DFT results

Formula; Method; Remark; 0 K thermochemical limit for the reaction [eV]
gas-phase dissociative ionization e⁻ + RuCp(CO) → Ru(CO)⁺ + Cp + 2 e⁻; ωB97M-V//ωB97X-D3(BJ); "not checked against measurements; unsure, as CCSD(T) disagrees"; 10.96
gas-phase dissociative electron attachment e⁻ + Ti(OiPr)4 → Ti(OiPr)3 + OiPr⁻; r2SCAN-D4//ωB97X-D3(BJ); not checked against measurements; 2.53
polar dissociation of an isolated Mo(CO)4(PF3) molecule to Mo(CO)3(PF3)⁻ and CO⁺ by electron impact; ωB97M-V//ωB97X-D3(BJ); not checked against measurements; 14.03
WCl5⁻ + H dissociation channel of electron attachment to an isolated WHCl5 molecule; r2SCAN-D4//ωB97X-D3(BJ); not checked against measurements; -1.68